Simulation summary

RPBE gives fcc Cu a bulk modulus of 121 GPa. In the lab, Cu (Fm-3m) shows a bulk modulus of 140 GPa (fcc).
PET-OMAD-S+D3(BJ) (machine-learned potential) predicts that InSbSe$_2$Te (R3m, rhombohedral) has a bulk modulus of 53 GPa.
PET-OMAD-S (machine-learned potential) gives W$_2$MoGeSi$_5$ (Cm, monoclinic) a bulk modulus of 206 GPa.
PET-MAD-S 1.6 (machine-learned potential) predicts that Hf6AlSiC4 (P-6m2) has a bulk modulus of 158 GPa.
PBEsol predicts that HfCd$_2$ (Fd$\bar{3}$m, cubic) (in the unit cell of HfZn$_2$) has a bulk modulus of 310 GPa.
LDA predicts that CdHgSTe (Pmm2, orthorhombic) has a bulk modulus of 54 GPa.
PBEsol gives GaAl2P3 (P3m1) a bulk modulus of 86 GPa.
MACE-MPA-0 (machine-learned potential) predicts that Au$_3$Ag$_3$Sn$_2$ (Pmm2, orthorhombic) has a bulk modulus of 76 GPa.
PET-OMAD-S (machine-learned potential) gives CdBe$_5$Se$_6$ (P3m1, trigonal) a bulk modulus of 69 GPa.
GFN1-xTB (tight binding) gives InGa$_4$AlN$_6$ (P3m1, trigonal) a bulk modulus of 95 GPa.
PBEsol gives MgCdZn$_4$O$_6$ (Cm, monoclinic) a bulk modulus of 132 GPa.
MACE-MPA-0 (machine-learned potential) gives SbGaAl$_2$N$_4$ (Pm, monoclinic) a bulk modulus of 128 GPa.